First-principles data

a-Ga-Zn-O (cation ratio Ga:Zn = 1:2), O atom (bonded to 1 Ga and 2 Zn; 3.73 Å from the defect) at an O vacancy (charge +2; the missing O was bonded to 1 Ga and 2 Zn; nearest metals Zn at 2.0 Å, Ga at 2.0 Å, Zn at 2.2 Å, Ga at 3.2 Å and Zn at 3.2 Å) by LAK on r2SCAN geometries (remark: such values missed their lab check; a learned potential made the glass; includes a lasting rearrangement of the glass) → ¹⁷O quadrupolar coupling constant C_Q 4.98 MHz
amorphous In-Zn oxide (In:Zn = 2:1), O atom (bonded to 3 In; 2.58 Å from the defect) at an O vacancy holding one H (charge +1; as H on metal; the missing O was bonded to 4 In; nearest metals In at 1.9 Å, In at 2.1 Å, In at 2.4 Å, In at 2.6 Å and In at 3.3 Å) by r2SCAN meta-GGA (remark: such values missed their lab check; a learned potential made the glass) → ¹⁷O quadrupolar coupling constant C_Q 4.53 MHz, quadrupole asymmetry parameter η 0.54
am-Ga2O3, O atom (bonded to 3 Ga at 1.84 to 1.93 Å) (the higher in coupling of 2 such), defect-free, quenched sample 7 by HSE06 on r2SCAN geometries (remark: such values missed their lab check; a learned potential made the glass) → ¹⁷O quadrupolar coupling constant C_Q 5.77 MHz
amorphous Ga-Zn oxide (Ga:Zn = 2:1), O atom (bonded to 2 Ga and 1 Zn at 1.85 to 1.88 Å) (the lower in coupling of 2 such), defect-free, quenched sample 8 by HSE06 on r2SCAN geometries (remark: such values missed their lab check; a learned potential made the glass) → ¹⁷O quadrupolar coupling constant C_Q 4.68 MHz
amorphous In-Ga-Zn oxide (In:Ga:Zn = 4:1:1), O atom (bonded to 4 In at 2.13 to 2.31 Å), defect-free, quenched sample 6 by HSE06 on r2SCAN geometries (remark: such values missed their lab check; a learned potential made the glass) → ¹⁷O quadrupolar coupling constant C_Q 2.35 MHz
a-In-Ga-O (cation ratio In:Ga = 1:5), O atom (bonded to 3 Ga; 3.77 Å from the defect) at an O vacancy holding one H (charge +1; as H on metal; the missing O was bonded to 3 Ga; nearest metals Ga at 1.9 Å, Ga at 2.2 Å, Ga at 2.5 Å, Ga at 3.4 Å and Ga at 3.4 Å) by LAK on r2SCAN geometries (remark: such values missed their lab check; a learned potential made the glass; includes a lasting rearrangement of the glass) → ¹⁷O quadrupolar coupling constant C_Q 4.98 MHz
a-Ga-Zn-O (cation ratio Ga:Zn = 1:1), O atom (bonded to 2 Ga and 1 Zn; 3.09 Å from the defect) at interstitial H (charge +1; as a hydroxyl; nearest metals Ga at 2.3 Å, Ga at 2.3 Å, Zn at 2.4 Å, Ga at 2.7 Å and Zn at 3.0 Å) by LAK on r2SCAN geometries (remark: such values missed their lab check; a learned potential made the glass; includes a lasting rearrangement of the glass) → ¹⁷O quadrupolar coupling constant C_Q 5.05 MHz
amorphous In2O3, O atom (bonded to 4 In at 2.07 to 2.30 Å) (the higher in coupling of 2 such), defect-free, quenched sample 5 by HSE06 on r2SCAN geometries (remark: such values missed their lab check; a learned potential made the glass) → ¹⁷O quadrupolar coupling constant C_Q 2.69 MHz
amorphous In-Ga-Zn oxide (In:Ga:Zn = 2:3:1), O atom (bonded to 2 In and 1 Ga; 2.99 Å from the defect) at an O vacancy with one H 2.5 Å away (charge -1; as H on metal; the missing O was bonded to 2 In, 1 Ga and 1 Zn; the metals nearest to the vacant site are In at 1.6 Å, Ga at 1.7 Å, Zn at 2.3 Å, In at 2.6 Å and In at 3.5 Å) by LAK on r2SCAN geometries (remark: such values missed their lab check; a learned potential made the glass; metals trap two of the electrons, and in HSE06 such forms are almost never as stable as charge +1) → ¹⁷O quadrupolar coupling constant C_Q 5.76 MHz
a-In-Ga-O (cation ratio In:Ga = 1:1), O atom (bonded to 2 In and 1 Ga; 3.28 Å from the defect) at an O vacancy (charge +2; the missing O was bonded to 3 In and 1 Ga; nearest metals In at 2.0 Å, In at 2.1 Å, Ga at 2.3 Å, In at 2.5 Å and Ga at 3.3 Å) by HSE06 on r2SCAN geometries (remark: such values missed their lab check; a learned potential made the glass) → ¹⁷O quadrupolar coupling constant C_Q 2.52 MHz
amorphous In-Ga oxide (In:Ga = 2:1), O atom (bonded to 1 In and 2 Ga; 2.93 Å from the defect) at interstitial H (charge +1; as a hydroxyl; nearest metals Ga at 2.4 Å, Ga at 2.4 Å, Ga at 2.4 Å, In at 2.8 Å and In at 2.9 Å) by LAK on r2SCAN geometries (remark: such values missed their lab check; a learned potential made the glass) → ¹⁷O quadrupolar coupling constant C_Q 4.24 MHz
amorphous multicomponent oxide with In, Ga and Zn cations in a mole ratio of 5:1:6, O atom (bonded to 1 In, 1 Ga and 1 Zn at 1.83 to 2.09 Å), defect-free, quenched sample 5 by r2SCAN meta-GGA (remark: such values missed their lab check; a learned potential made the glass) → ¹⁷O quadrupolar coupling constant C_Q 4.71 MHz, quadrupole asymmetry parameter η 0.41
amorphous multicomponent oxide with In, Ga and Zn cations in a mole ratio of 3:1:2, O atom (bonded to 2 In and 1 Ga; 3.26 Å from the defect) at an O vacancy holding one H (charge -1; as H on metal; the missing O was bonded to 1 In and 2 Zn; nearest metals Zn at 1.8 Å, Zn at 2.0 Å, In at 2.1 Å, In at 3.3 Å and Ga at 3.4 Å) by HSE06 on r2SCAN geometries (remark: such values missed their lab check; a learned potential made the glass; it may ionize in a larger cell; metals trap two of the electrons, and in HSE06 such forms are almost never as stable as charge +1) → ¹⁷O quadrupolar coupling constant C_Q 5.07 MHz
amorphous multicomponent oxide with In, Ga and Zn cations in a mole ratio of 1:1:2, O atom (bonded to 2 In and 2 Zn; 3.20 Å from the defect) at an O vacancy holding one H (charge -1; as H on metal; the missing O was bonded to 2 In and 2 Zn; nearest metals Zn at 1.7 Å, Zn at 2.0 Å, In at 2.1 Å, In at 2.1 Å and In at 3.1 Å) by LAK on r2SCAN geometries (remark: such values missed their lab check; a learned potential made the glass; it may ionize in a larger cell; metals trap two of the electrons, and in HSE06 such forms are almost never as stable as charge +1; the sign means little, as η is near 1) → ¹⁷O quadrupolar coupling constant C_Q 1.84 MHz
amorphous multicomponent oxide with In, Ga and Zn cations in a mole ratio of 2:1:3, O atom (bonded to 3 Zn; 3.04 Å from the defect) at interstitial H (charge -1; as a hydroxyl; nearest metals Zn at 2.1 Å, Zn at 2.3 Å, Zn at 2.4 Å, In at 2.5 Å and In at 2.7 Å) by HSE06 on r2SCAN geometries (remark: such values missed their lab check; a learned potential made the glass; the structure isn't a minimum in HSE06; metals trap two of the electrons, and in HSE06 such forms are almost never as stable as charge +1; includes a lasting rearrangement of the glass) → ¹⁷O quadrupolar coupling constant C_Q 4.90 MHz
amorphous InGaZnO4 quenched at 270 K/ps, O atom (of a hydroxyl; neighbours Zn at 2.04 Å (which has 4 O), In at 2.15 Å (5 O), In at 2.28 Å (4 O); H at 1.005 Å; 1.01 Å from the defect) at interstitial H (charge -1; as a hydroxyl; nearest metals In at 2.4 Å, In at 2.6 Å, Zn at 2.6 Å, Zn at 2.8 Å and Ga at 2.9 Å) by r2SCAN meta-GGA (remark: such values missed their lab check; a learned potential made the glass; it may ionize in a larger cell; metals trap two of the electrons, and in HSE06 such forms are almost never as stable as charge +1; includes a lasting rearrangement of the glass; the sign means little, as η is near 1) → ¹⁷O quadrupolar coupling constant C_Q -3.82 MHz, quadrupole asymmetry parameter η 0.96
a-In-Ga-O (cation ratio In:Ga = 1:2), O atom (bonded to 2 In and 2 Ga; 3.46 Å from the defect) at interstitial H (charge +1; as a hydroxyl; nearest metals Ga at 2.3 Å, Ga at 2.4 Å, In at 2.5 Å, Ga at 3.0 Å and In at 3.0 Å) by r2SCAN meta-GGA (remark: such values missed their lab check; a learned potential made the glass) → ¹⁷O quadrupolar coupling constant C_Q 1.57 MHz, quadrupole asymmetry parameter η 0.13
amorphous In-Zn oxide (In:Zn = 1:5), O atom (bonded to 1 In and 2 Zn at 1.93 to 2.02 Å), defect-free, quenched sample 3 by r2SCAN meta-GGA (remark: such values missed their lab check; a learned potential made the glass) → ¹⁷O quadrupolar coupling constant C_Q 4.26 MHz, quadrupole asymmetry parameter η 0.38
amorphous multicomponent oxide with In, Ga and Zn cations in a mole ratio of 3:1:1, O atom (bonded to 3 In and 1 Zn; to 3 In without the defect; 3.90 Å from the defect) at interstitial H (charge +1; as a hydroxyl; nearest metals Zn at 2.3 Å, Zn at 2.5 Å, In at 2.6 Å, In at 2.8 Å and In at 2.8 Å) by r2SCAN meta-GGA (remark: such values missed their lab check; a learned potential made the glass; includes a lasting rearrangement of the glass) → ¹⁷O quadrupolar coupling constant C_Q 2.19 MHz, quadrupole asymmetry parameter η 0.81
amorphous multicomponent oxide with In, Ga and Zn cations in a mole ratio of 10:1:1, O atom (bonded to 3 In and 1 Ga at 1.87 to 2.56 Å), defect-free, quenched sample 6 by r2SCAN meta-GGA (remark: such values missed their lab check; a learned potential made the glass) → ¹⁷O quadrupolar coupling constant C_Q 3.38 MHz, quadrupole asymmetry parameter η 0.26
a-In-Zn-O (cation ratio In:Zn = 1:3), O atom (of a hydroxyl; neighbours Zn at 2.03 Å (which has 5 O), In at 2.23 Å (5 O); H at 0.977 Å; 0.98 Å from the defect) at two interstitial H from a split H2 (charge 0; as one H on metal and a hydroxyl; the metals nearest to either H are Zn at 1.6 Å, Zn at 1.7 Å, Zn at 2.5 Å, Zn at 2.5 Å and In at 2.7 Å) by r2SCAN meta-GGA (remark: such values missed their lab check; a learned potential made the glass; includes a lasting rearrangement of the glass) → ¹⁷O quadrupolar coupling constant C_Q -5.78 MHz, quadrupole asymmetry parameter η 0.32
a-In-Zn-O (cation ratio In:Zn = 1:1), O atom (bonded to 4 In at 2.13 to 2.40 Å), defect-free, quenched sample 6 by r2SCAN meta-GGA (remark: such values missed their lab check; a learned potential made the glass) → ¹⁷O quadrupolar coupling constant C_Q 2.31 MHz, quadrupole asymmetry parameter η 0.79
amorphous multicomponent oxide with In, Ga and Zn cations in a mole ratio of 1:4:1, O atom (bonded to 2 In, 1 Ga and 1 Zn; 3.47 Å from the defect) at an O vacancy holding one H (charge -1; as H on metal; the missing O was bonded to 2 Ga; nearest metals Ga at 1.9 Å, Ga at 2.3 Å, Zn at 2.6 Å, Ga at 2.9 Å and Zn at 3.0 Å) by r2SCAN meta-GGA (remark: such values missed their lab check; a learned potential made the glass; metals trap two of the electrons, and in HSE06 such forms are almost never as stable as charge +1) → ¹⁷O quadrupolar coupling constant C_Q -3.39 MHz, quadrupole asymmetry parameter η 0.74
amorphous multicomponent oxide with In, Ga and Zn cations in a mole ratio of 3:2:1, O atom (bonded to 3 In and 1 Zn at 1.96 to 2.24 Å), defect-free, quenched sample 6 by HSE06 on r2SCAN geometries (remark: such values missed their lab check; a learned potential made the glass) → ¹⁷O quadrupolar coupling constant C_Q -2.20 MHz